Task: estimate the TASK result for interstitial H near the orthorhombic HfO₂(100)/amorphous SiO₂ interface (interface 2, 4.0 Å deep in orthorhombic HfO₂, binds 1 O when in charge state +1 and 3 Hf when in charge state -2) (remark: one site in one model; a metastable level in HSE06; the H stays a proton, with its electrons on the stack's own atoms; the same calculation in HSE06 missed its lab check).
Answer: transition level above valence band of orthorhombic HfO2 (+1/0) 4.94 eV and transition level above valence band of orthorhombic HfO2 (0/-1) 1.67 eV